Within v2-sregTM, tetragonal CsK$_2$AgO$_2$ (space group I4/mmm) is found to have a conduction-band effective mass of 0.83 mₑ.
orthorhombic AuCu$_4$InSn$_2$ (space group Pmm2) was studied in r2SCAN+SOC (remark: doubtful: it includes the strain energy of another functional's geometry), where its formation energy from the elements equals 0.06 eV atom⁻¹.
tetragonal Ti$_4$PtCu (space group P4/mmm) was studied in LDA, where its near-Fermi-level density of states (DOS, window half-width ≈ 0.2 eV) equals 0.742 states/eV per atom.
Within GGA-PBEsol, hexagonal Ta$_2$Zr$_3$VN$_6$ (space group P$\bar{6}$m2) is found to have a bulk modulus of 299 GPa.
Within r²SCAN, cubic Eu$_2$FeH$_6$ (space group Fm$\bar{3}$m) (ε$_{biax}$ = -1% in the (001) plane) is found to have a volume of 10.5 Å³ per atom.
tetragonal ZrNbGe$_2$Sb$_2$ (space group P4mm) was studied in MACE-MPA-0 (machine-learned potential), where its bulk modulus equals 144 GPa.
Within GGA-PBEsol, monoclinic SrHfNbVO$_8$ (space group Cm) is found to have a formation energy from the elements of -2.92 eV atom⁻¹.
MgSiSe3 (space group R-3) was studied in HSE06, where its calculated E$_g$ equals 1.54 eV.